DFT results

According to RPBE//rev-vdW-DF2, the surface reaction Mo(cyclo[CCHCHCHCHCH])(C6H6)_ads → Mo(C6H6)_ads + cyclo[CCHCHCHCHCH]_ads on Mo(111) (remark: this method puts whole depositions too far uphill) has a Δ_rE for separately adsorbed species of -0.56 eV. At the RPBE//r²SCAN+rVV10 level, the reaction C4H9S* + NH3 → BuSH + NH2* at a full inhibitor layer of butanethiol (bound by BuSH → C4H9S* + ½ H2; 5.7 per nm²) on bare Ru(0001) surface (supercell area of 1.57 nm²) (remark: r2SCAN+rVV10 missed its lab check on layers' densities and losses) shows a ΔE, separated reactants → adsorbed products of 2.03 eV, a ΔE_r for non-interacting reactants going to non-interacting products of 0.19 eV and an energy required to desorb the gaseous product of -1.84 eV.